DFT results

Calculations on Ta$_2$NbO$_6$ (P4$_2$/mnm) with r²SCAN shifted to the HSE06 gap yield a theoretical E$_{onset}$ − E$_g$ of 0.01 eV, an absorption threshold for vertical transitions at α = 10 μm⁻¹ of 1.19 eV, an absorption coefficient at 589 nm from direct transitions of 13 per μm and an ideal solar cell efficiency η (thickness L = 0.5 μm, direct absorption) of 32.3 %.
With r²SCAN shifted to the HSE06 gap+SOC, we obtain for iodopyromorphite (Pb$_5$(PO$_4$)$_3$I) a theoretical E$_{onset}$ − E$_g$ of 0.92 eV, an absorption threshold for vertical transitions at α = 10 μm⁻¹ of 3.87 eV, an absorption coefficient at 589 nm from direct transitions of 0.00 per μm and an ideal solar cell efficiency η (thickness L = 0.5 μm, direct absorption) of 1.2 %.